Computed values

## GdGaAl in P63/mmc
DFT (PBE) results
maximum atomic magnetic moment μ_max: 7.04 μ_B
net magnetization: 0.00 T
Fermi-level spin polarization magnitude: 0.0 %
energy gain of the FM state over the most stable alternative spin configuration: -7 meV per magnetic atom

## MnCuK2F6 in Fmmm
r²SCAN+U results
maximum atomic magnetic moment μ_max: 4.10 μ_B
net magnetization: 0.00 T
energy gain of the FM state over the most stable alternative spin configuration: -3 meV per magnetic atom

## Co5Li3O8 in C2/m
r²SCAN+U results
maximum atomic magnetic moment μ_max: 0.94 μ_B
net magnetization: 0.17 T
energy gain of the FM state over the most stable alternative spin configuration: 4 meV per magnetic atom

## CuNi3MnLa in P63/mmc
r2SCAN meta-GGA results
maximum atomic magnetic moment μ_max: 3.57 μ_B
net magnetization: 0.57 T
Fermi-level spin polarization magnitude: 34 %
energy gain of the FM state over the most stable alternative spin configuration: 82 meV per magnetic atom

## CaMnCuGe2 in I-4m2
DFT (PBE) results
maximum atomic magnetic moment μ_max: 3.12 μ_B
net magnetization: 0.00 T
Fermi-level spin polarization magnitude: 0.0 %
energy gain of the FM state over the most stable alternative spin configuration: -7 meV per magnetic atom

## NaCr2O4 in P21/m
r²SCAN+rVV10 results
remark: the magnetic order is undecided
maximum atomic magnetic moment μ_max: 2.10 μ_B
net magnetization: 0.73 T
Fermi-level spin polarization magnitude: 100 %
energy gain of the FM state over the most stable alternative spin configuration: 1 meV per magnetic atom

## FeBiTeO6 in P-31c
r²SCAN+U results
maximum atomic magnetic moment μ_max: 4.01 μ_B
net magnetization: 0.00 T
energy gain of the FM state over the most stable alternative spin configuration: -4 meV per magnetic atom

## RuMn in Pm-3m
r2SCAN meta-GGA results
maximum atomic magnetic moment μ_max: 3.41 μ_B
net magnetization: 1.37 T
Fermi-level spin polarization magnitude: 62 %
energy gain of the FM state over the most stable alternative spin configuration: 28 meV per magnetic atom

## Mn4NaCsP4 in I4mm
r2SCAN meta-GGA results
maximum atomic magnetic moment μ_max: 3.55 μ_B
net magnetization: 0.00 T
Fermi-level spin polarization magnitude: 0.0 %
energy gain of the FM state over the most stable alternative spin configuration: -253 meV per magnetic atom

## SrUTi2O6 in Pmn21
r2SCAN meta-GGA results
maximum atomic magnetic moment μ_max: 2.29 μ_B
net magnetization: 0.20 T
Fermi-level spin polarization magnitude: 65 %

## MnPbF6 in R-3m
r²SCAN+U results
maximum atomic magnetic moment μ_max: 2.51 μ_B
net magnetization: 0.00 T
energy gain of the FM state over the most stable alternative spin configuration: -1 meV per magnetic atom

## CuCs2F4 in P21/c
r²SCAN+rVV10 results
maximum atomic magnetic moment μ_max: 0.73 μ_B
net magnetization: 0.00 T
energy gain of the FM state over the most stable alternative spin configuration: 0.0 meV per magnetic atom